[r2SCAN+U] tetragonal V3CaO6 [P4_2/nmc, tetragonal]: largest atomic magnetic moment = 1.60 μ_B, saturation magnetisation μ_0M_s = 0.56 T, magnitude of the spin polarisation P at the Fermi energy = 100 %, energy by which FM order is favored over the best competing order = 11 meV per magnetic atom
[r²SCAN] orthorhombic lanthanum vanadite: D_calc = 6.56 g cm⁻³, energy relative to competing phases = -53 meV/atom, cohesive energy per atom = 6.71 eV atom⁻¹
[AFQMC on cohesion (with the RPA's size correction)] tetragonal CaTiO3 [I4/mcm]: E_coh (AFQMC) = 6.35 eV atom⁻¹, correlation fraction of the cohesive energy (E_coh^corr/E_coh) = 38 %
[HSE06] orthorhombic SnBaS3 [Pnma, orthorhombic]: heat of formation = -1.23 eV atom⁻¹
[r²SCAN] LiAlGeS4 [I-4], (101) surface (remark: may be polar): surface energy σ = 0.61 J m-2
[the Wannier-Mott model (on r2SCAN's masses and permittivity)] tetragonal BeMgTe2 [I-42d, tetragonal] (remark: by the Wannier-Mott model): computed exciton binding energy included in the optical gap = 0.07 eV
[r²SCAN] hexagonal NiGd6Te2 [P-62m, hexagonal]: shear modulus μ = 26 GPa, E = 67 GPa
[r²SCAN] orthorhombic SnCu4S4 [Pnma, orthorhombic]: heat of formation = -0.33 eV atom⁻¹ [measured: formation enthalpy = -327.7 kJ/mol (298 K, EMF)]